First-principles data

amorphous 1:2:1 indium-gallium-zinc oxide, O atom (bonded to 3 Ga and 1 Zn; 2.93 Å from the defect) at an O vacancy holding one H (charge +1; as H on metal; the missing O was bonded to 1 In and 2 Ga; nearest metals Ga at 1.8 Å, In at 2.3 Å, Zn at 2.8 Å, Zn at 2.8 Å and Zn at 3.1 Å) by DFT (r2SCAN) (remark: not checked against measurements; a learned potential made the glass; without the cell's charged background, about 0.2 eV higher per unit of positive charge; with the core hole its sign may differ) → O 1s binding energy shift without final-state effects, relative to the O average in the defect-free film 0.11 eV, initial-state O 1s core-level binding energy shift relative to the same atom in the defect-free structure -0.07 eV
amorphous Ga-Zn oxide (Ga:Zn = 1:1), O atom (bonded to 1 Ga and 3 Zn; 3.62 Å from the defect) at an O vacancy holding one H (charge +1; as H on metal; the missing O was bonded to 2 Ga and 1 Zn; nearest metals Zn at 1.9 Å, Ga at 2.0 Å, Ga at 3.1 Å, Zn at 3.3 Å and Zn at 3.5 Å) by DFT (r2SCAN) (remark: not checked against measurements; a learned potential made the glass; without the cell's charged background, about 0.2 eV higher per unit of positive charge; with the core hole its sign may differ) → O 1s binding energy shift without final-state effects, relative to the O average in the defect-free film 0.41 eV, initial-state O 1s core-level binding energy shift relative to the same atom in the defect-free structure 0.09 eV
amorphous In-Ga-Zn oxide (In:Ga:Zn = 4:1:1), O atom (bonded to 4 In; 2.92 Å from the defect) at an O vacancy with one H 2.5 Å away (charge -1; as H on metal; the missing O was bonded to 4 In; the metals nearest to the vacant site are In at 1.9 Å, In at 2.0 Å, In at 2.0 Å, In at 2.4 Å and In at 3.7 Å) by DFT (r2SCAN) (remark: not checked against measurements; a learned potential made the glass; the structure isn't a minimum in HSE06; it may ionize in a larger cell; metals trap two of the electrons, and in HSE06 such forms are almost never as stable as charge +1; includes a lasting rearrangement of the glass; without the cell's charged background, about 0.2 eV higher per unit of positive charge; with the core hole its sign may differ) → O 1s binding energy shift without final-state effects, relative to the O average in the defect-free film 0.59 eV, initial-state O 1s core-level binding energy shift relative to the same atom in the defect-free structure -0.13 eV
amorphous In-Zn oxide (In:Zn = 5:1), O atom (bonded to 3 In; 3.85 Å from the defect) at interstitial H (charge +1; as a hydroxyl; nearest metals Zn at 2.5 Å, In at 2.6 Å, In at 2.7 Å, In at 2.9 Å and In at 3.1 Å) by DFT (r2SCAN) (remark: not checked against measurements; a learned potential made the glass; without the cell's charged background, about 0.2 eV higher per unit of positive charge; with the core hole its sign may differ) → O 1s binding energy shift without final-state effects, relative to the O average in the defect-free film -0.28 eV, initial-state O 1s core-level binding energy shift relative to the same atom in the defect-free structure 0.15 eV
amorphous 3:2:1 indium-gallium-zinc oxide, O atom (bonded to 1 In, 1 Ga and 2 Zn; to 1 Ga and 2 Zn without the defect; 3.30 Å from the defect) at interstitial H (charge -1; as a hydroxyl; nearest metals Ga at 2.4 Å, Ga at 2.5 Å, Zn at 2.5 Å, In at 2.7 Å and In at 2.7 Å) by DFT (r2SCAN) (remark: not checked against measurements; a learned potential made the glass; it may ionize in a larger cell; metals trap two of the electrons, and in HSE06 such forms are almost never as stable as charge +1; without the cell's charged background, about 0.2 eV higher per unit of positive charge; with the core hole its sign may differ) → O 1s binding energy shift without final-state effects, relative to the O average in the defect-free film -0.75 eV, initial-state O 1s core-level binding energy shift relative to the same atom in the defect-free structure -0.57 eV
In-Ga-O in the amorphous phase (In:Ga at. ratio 1:2), O atom (bonded to 4 In; to 3 In without the defect; 3.74 Å from the defect) at an O vacancy holding one H (charge -1; as H on metal; the missing O was bonded to 1 In and 3 Ga; nearest metals Ga at 1.4 Å, Ga at 2.0 Å, Ga at 2.3 Å, In at 3.1 Å and Ga at 3.3 Å) by DFT (r2SCAN) (remark: not checked against measurements; a learned potential made the glass; metals trap two of the electrons, and in HSE06 such forms are almost never as stable as charge +1; without the cell's charged background, about 0.2 eV higher per unit of positive charge; with the core hole its sign may differ) → O 1s binding energy shift without final-state effects, relative to the O average in the defect-free film -0.42 eV, initial-state O 1s core-level binding energy shift relative to the same atom in the defect-free structure 0.12 eV
amorphous Ga-Zn oxide (Ga:Zn = 5:1), O atom (bonded to 2 Ga and 1 Zn; 2.34 Å from the defect) at an O vacancy (charge 0; the missing O was bonded to 3 Ga; nearest metals Ga at 1.2 Å, Ga at 1.7 Å, Ga at 2.6 Å, Ga at 3.1 Å and Ga at 3.1 Å) by DFT (r2SCAN) (remark: not checked against measurements; a learned potential made the glass; includes a lasting rearrangement of the glass; with the core hole its sign may differ) → O 1s binding energy shift without final-state effects, relative to the O average in the defect-free film -0.19 eV, initial-state O 1s core-level binding energy shift relative to the same atom in the defect-free structure 0.00 eV
In-Ga-O in the amorphous phase (In:Ga at. ratio 3:1), O atom (bonded to 2 In and 1 Ga; 3.22 Å from the defect) at interstitial H (charge +1; as a hydroxyl; nearest metals In at 2.4 Å, In at 2.6 Å, In at 2.6 Å, In at 2.8 Å and In at 2.9 Å) by DFT (r2SCAN) (remark: not checked against measurements; a learned potential made the glass; without the cell's charged background, about 0.2 eV higher per unit of positive charge; with the core hole its sign may differ) → O 1s binding energy shift without final-state effects, relative to the O average in the defect-free film 0.17 eV, initial-state O 1s core-level binding energy shift relative to the same atom in the defect-free structure 0.09 eV
In-Zn-O in the amorphous phase (In:Zn at. ratio 2:1), O atom (bonded to 1 In and 3 Zn; to 2 In and 2 Zn without the defect; 2.72 Å from the defect) at an O vacancy holding two H (charge +2; as one H on metal and a hydroxyl; the missing O was bonded to 1 In and 2 Zn; nearest metals Zn at 1.7 Å, In at 2.1 Å, Zn at 2.5 Å, In at 3.4 Å and In at 3.5 Å) by DFT (r2SCAN) (remark: not checked against measurements; a learned potential made the glass; without the cell's charged background, about 0.2 eV higher per unit of positive charge; with the core hole its sign may differ) → O 1s binding energy shift without final-state effects, relative to the O average in the defect-free film 0.57 eV, initial-state O 1s core-level binding energy shift relative to the same atom in the defect-free structure 0.61 eV
amorphous InGaZnO4 of low density (5.24 g/cm³), O atom (bonded to 2 Ga and 1 Zn; 3.05 Å from the defect) at an O vacancy (charge 0; the missing O was bonded to 2 Ga and 1 Zn; nearest metals Ga at 1.3 Å, Ga at 1.5 Å, Zn at 3.1 Å, Ga at 3.9 Å and In at 3.9 Å) by DFT (r2SCAN) (remark: not checked against measurements; a learned potential made the glass; with the core hole its sign may differ) → O 1s binding energy shift without final-state effects, relative to the O average in the defect-free film -0.17 eV, initial-state O 1s core-level binding energy shift relative to the same atom in the defect-free structure -0.15 eV
amorphous 2:3:1 indium-gallium-zinc oxide, O atom (bonded to 1 In and 2 Ga; 2.81 Å from the defect) at an O vacancy holding two H (charge 0; as two H on metals; the missing O was bonded to 1 In and 2 Ga; nearest metals Ga at 1.8 Å, In at 2.2 Å, Ga at 2.4 Å, Ga at 3.4 Å and Ga at 3.8 Å) by DFT (r2SCAN) (remark: not checked against measurements; a learned potential made the glass; with the core hole its sign may differ) → O 1s binding energy shift without final-state effects, relative to the O average in the defect-free film -0.37 eV, initial-state O 1s core-level binding energy shift relative to the same atom in the defect-free structure -0.15 eV
In-Ga-O in the amorphous phase (In:Ga at. ratio 1:1), O atom (neighbours Ga at 1.90 Å (which has 4 O), In at 2.05 Å (5 O), In at 2.16 Å (5 O); 2.36 Å from the defect) at interstitial H (charge -1; as H on metal; nearest metals Ga at 1.7 Å, In at 1.9 Å, Ga at 2.9 Å, Ga at 3.0 Å and In at 3.5 Å) by DFT (r2SCAN) (remark: not checked against measurements; a learned potential made the glass; usually not the lowest form at this charge; without the cell's charged background, about 0.2 eV higher per unit of positive charge; with the core hole its sign may differ) → O 1s binding energy shift without final-state effects, relative to the O average in the defect-free film -0.54 eV, initial-state O 1s core-level binding energy shift relative to the same atom in the defect-free structure -0.89 eV
amorphous 2:1:2 indium-gallium-zinc oxide, O atom (of a hydroxyl; neighbours Zn at 1.95 Å (which has 4 O), Zn at 1.99 Å (4 O), Zn at 2.10 Å (4 O); H at 1.023 and 2.28 Å; 1.02 Å from the defect) at two interstitial H from a split H2 (charge 0; as one H on metal and a hydroxyl; the metals nearest to either H are In at 1.9 Å, Zn at 2.4 Å, Zn at 2.4 Å, Zn at 2.5 Å and Zn at 2.5 Å) by DFT (r2SCAN) (remark: not checked against measurements; a learned potential made the glass; with the core hole its sign may differ) → O 1s binding energy shift without final-state effects, relative to the O average in the defect-free film 0.98 eV, initial-state O 1s core-level binding energy shift relative to the same atom in the defect-free structure 1.36 eV
In-Ga-O in the amorphous phase (In:Ga at. ratio 2:1), O atom (bonded to 2 In and 1 Ga; 3.76 Å from the defect) at interstitial H (charge -1; as H on metal; nearest metals In at 1.8 Å, In at 1.8 Å, Ga at 3.0 Å, Ga at 3.1 Å and In at 3.3 Å) by DFT (r2SCAN) (remark: not checked against measurements; a learned potential made the glass; usually not the lowest form at this charge; without the cell's charged background, about 0.2 eV higher per unit of positive charge; with the core hole its sign may differ) → O 1s binding energy shift without final-state effects, relative to the O average in the defect-free film -0.37 eV, initial-state O 1s core-level binding energy shift relative to the same atom in the defect-free structure 0.03 eV
amorphous In-Ga-Zn oxide (In:Ga:Zn = 10:1:1), O atom (bonded to 2 In and 1 Ga; to 3 In and 1 Ga without the defect; 3.10 Å from the defect) at interstitial H (charge -1; as H on metal; nearest metals In at 1.8 Å, In at 2.8 Å, Zn at 2.9 Å, Ga at 3.2 Å and In at 3.2 Å) by DFT (r2SCAN) (remark: not checked against measurements; a learned potential made the glass; usually not the lowest form at this charge; includes a lasting rearrangement of the glass; without the cell's charged background, about 0.2 eV higher per unit of positive charge; with the core hole its sign may differ) → O 1s binding energy shift without final-state effects, relative to the O average in the defect-free film 0.20 eV, initial-state O 1s core-level binding energy shift relative to the same atom in the defect-free structure 0.25 eV
In-Zn-O in the amorphous phase (In:Zn at. ratio 1:3), O atom (neighbours Zn at 1.95 Å (which has 3 O), Zn at 1.98 Å (4 O), Zn at 2.10 Å (3 O), In at 2.22 Å (6 O), Zn at 2.41 Å (4 O); 2.23 Å from the defect) at an O vacancy with one H 3.7 Å away (charge -1; as H on metal; the missing O was bonded to 4 Zn; the metals nearest to the vacant site are Zn at 1.3 Å, Zn at 1.7 Å, Zn at 1.7 Å, Zn at 2.8 Å and In at 3.3 Å) by DFT (r2SCAN) (remark: not checked against measurements; a learned potential made the glass; it may ionize in a larger cell; metals trap two of the electrons, and in HSE06 such forms are almost never as stable as charge +1; includes a lasting rearrangement of the glass; without the cell's charged background, about 0.2 eV higher per unit of positive charge; with the core hole its sign may differ) → O 1s binding energy shift without final-state effects, relative to the O average in the defect-free film -0.22 eV, initial-state O 1s core-level binding energy shift relative to the same atom in the defect-free structure -0.45 eV
amorphous 3:1:1 indium-gallium-zinc oxide, O atom (bonded to 4 In; 2.95 Å from the defect) at an O vacancy with one H 3.4 Å away (charge -1; as H on metal; the missing O was bonded to 2 In, 1 Ga and 1 Zn; the metals nearest to the vacant site are In at 1.9 Å, In at 1.9 Å, In at 2.5 Å, Zn at 2.5 Å and Ga at 3.3 Å) by DFT (r2SCAN) (remark: not checked against measurements; a learned potential made the glass; metals trap two of the electrons, and in HSE06 such forms are almost never as stable as charge +1; without the cell's charged background, about 0.2 eV higher per unit of positive charge; with the core hole its sign may differ) → O 1s binding energy shift without final-state effects, relative to the O average in the defect-free film 0.54 eV, initial-state O 1s core-level binding energy shift relative to the same atom in the defect-free structure 0.04 eV
amorphous Ga-Zn oxide (Ga:Zn = 1:2), O atom (bonded to 1 Ga and 3 Zn; 3.29 Å from the defect) at an O vacancy (charge +2; the missing O was bonded to 2 Ga and 2 Zn; nearest metals Zn at 2.1 Å, Ga at 2.2 Å, Ga at 2.5 Å, Zn at 2.6 Å and Zn at 3.1 Å) by DFT (r2SCAN) (remark: not checked against measurements; a learned potential made the glass; includes a lasting rearrangement of the glass; without the cell's charged background, about 0.2 eV higher per unit of positive charge; with the core hole its sign may differ) → O 1s binding energy shift without final-state effects, relative to the O average in the defect-free film 0.28 eV, initial-state O 1s core-level binding energy shift relative to the same atom in the defect-free structure -0.16 eV
amorphous 1:4:1 indium-gallium-zinc oxide, O atom (bonded to 1 In and 2 Ga; 3.00 Å from the defect) at an O vacancy (charge 0; the missing O was bonded to 3 Ga; nearest metals Ga at 1.5 Å, Ga at 1.7 Å, Ga at 2.5 Å, Ga at 3.3 Å and Ga at 3.5 Å) by DFT (r2SCAN) (remark: not checked against measurements; a learned potential made the glass; with the core hole its sign may differ) → O 1s binding energy shift without final-state effects, relative to the O average in the defect-free film -0.23 eV, initial-state O 1s core-level binding energy shift relative to the same atom in the defect-free structure -0.18 eV
amorphous In-Zn oxide (In:Zn = 1:5), O atom (bonded to 4 Zn; 3.71 Å from the defect) at an O vacancy (charge +2; the missing O was bonded to 2 In and 2 Zn; nearest metals Zn at 2.0 Å, In at 2.4 Å, Zn at 2.6 Å, In at 2.9 Å and Zn at 3.3 Å) by DFT (r2SCAN) (remark: not checked against measurements; a learned potential made the glass; without the cell's charged background, about 0.2 eV higher per unit of positive charge; with the core hole its sign may differ) → O 1s binding energy shift without final-state effects, relative to the O average in the defect-free film 0.42 eV, initial-state O 1s core-level binding energy shift relative to the same atom in the defect-free structure 0.34 eV
Ga-Zn-O in the amorphous phase (Ga:Zn at. ratio 2:1), O atom (bonded to 2 Ga and 1 Zn; 3.21 Å from the defect) at an O vacancy (charge 0; the missing O was bonded to 2 Ga and 1 Zn; nearest metals Ga at 1.4 Å, Ga at 1.7 Å, Zn at 2.3 Å, Ga at 3.1 Å and Ga at 3.1 Å) by DFT (r2SCAN) (remark: not checked against measurements; a learned potential made the glass; with the core hole its sign may differ) → O 1s binding energy shift without final-state effects, relative to the O average in the defect-free film -0.68 eV, initial-state O 1s core-level binding energy shift relative to the same atom in the defect-free structure -0.15 eV
am-In2O3, O atom (bonded to 3 In; to 4 In without the defect; 2.53 Å from the defect) at an O vacancy with one H 2.6 Å away (charge -1; as H on metal; the missing O was bonded to 4 In; the metals nearest to the vacant site are In at 1.8 Å, In at 2.1 Å, In at 2.3 Å, In at 3.0 Å and In at 3.9 Å) by DFT (r2SCAN) (remark: not checked against measurements; a learned potential made the glass; it may ionize in a larger cell; metals trap two of the electrons, and in HSE06 such forms are almost never as stable as charge +1; without the cell's charged background, about 0.2 eV higher per unit of positive charge; with the core hole its sign may differ) → O 1s binding energy shift without final-state effects, relative to the O average in the defect-free film -0.03 eV, initial-state O 1s core-level binding energy shift relative to the same atom in the defect-free structure -0.40 eV
amorphous In-Ga-Zn oxide (In:Ga:Zn = 1:3:6), O atom (neighbours Ga at 1.86 Å (which has 5 O), Zn at 1.87 Å (4 O), Zn at 1.91 Å (4 O); 2.98 Å from the defect) at an O vacancy (charge +2; the missing O was bonded to 1 Ga and 3 Zn; nearest metals Zn at 1.7 Å, Ga at 2.3 Å, Ga at 2.6 Å, Zn at 2.8 Å and Zn at 2.8 Å) by DFT (r2SCAN) (remark: not checked against measurements; a learned potential made the glass; includes a lasting rearrangement of the glass; without the cell's charged background, about 0.2 eV higher per unit of positive charge; with the core hole its sign may differ) → O 1s binding energy shift without final-state effects, relative to the O average in the defect-free film -0.49 eV, initial-state O 1s core-level binding energy shift relative to the same atom in the defect-free structure -0.62 eV
In-Ga-O in the amorphous phase (In:Ga at. ratio 1:5), O atom (bonded to 3 Ga; 3.51 Å from the defect) at an O vacancy (charge +2; the missing O was bonded to 3 Ga; nearest metals Ga at 1.7 Å, Ga at 2.1 Å, Ga at 2.2 Å, Ga at 2.5 Å and Ga at 3.3 Å) by DFT (r2SCAN) (remark: not checked against measurements; a learned potential made the glass; without the cell's charged background, about 0.2 eV higher per unit of positive charge; with the core hole its sign may differ) → O 1s binding energy shift without final-state effects, relative to the O average in the defect-free film -0.19 eV, initial-state O 1s core-level binding energy shift relative to the same atom in the defect-free structure -0.28 eV